Computed values

CaAl$_2$O$_4$ (monocalcium aluminate) (P2$_1$)
functional: r²SCAN+U, scaled to measurement
photoluminescence (PL) emission energy of divalent manganese from r2SCAN with a Hubbard U correction: 2.29 eV

Mn$_4$AgLi$_{23}$Cl$_{32}$ (C2/m)
functional: r²SCAN+U
calculated fundamental gap including spin–orbit effects: 4.62 eV

InAu$_3$Ca$_3$ (Pnma)
functional: r²SCAN+rVV10
elongation of the equilibrium crystal shape: 1.06
ECS flatness: 1.02
area fraction of the dominant facet family in the Wulff shape: 21 %
area-weighted mean surface energy from the Wulff construction: 0.98 J/m²
E$_{form}$ (5 nm NP): -0.612 eV/atom
sphericity of the Wulff shape: 0.97

InGe$_{63}$ (P$\bar{4}$3m), no spin
functional: r2SCAN meta-GGA
formation enthalpy: 0.01 eV/atom

gamma-Ni$_{31}$Si$_{12}$, C interstitial (C$_\text{i}$)
functional: r2SCAN meta-GGA
C–host binding energy for a single guest atom: -1.67 eV
partial atomic volume of a single added C atom: 8.0 Å3
change in total cell magnetisation on addition of one carbon atom: 0.00 Bohr magnetons

SnO (Pmn21), Cu on Sn's site
functional: r²SCAN+rVV10, against HSE06's band edges
acceptor level above the VBM: 0.84 eV
ionisation energy of the defect's deepest level with respect to the closer band edge: 0.84 eV

Bi$_2$PbSe$_4$ (R$\bar{3}$m), scheme: MBD-FI, parts: layers
functional: HSE06+TS (on r²SCAN+rVV10's structures)
HSE06 exfoliation energy E$_{exf}$ with TS dispersion correction: 16.0 meV Å⁻²

Ti$_2$Cu$_2$CsTe$_8$ (Cm)
functional: r²SCAN+rVV10
average volume per atom: 30.6 Å³ per atom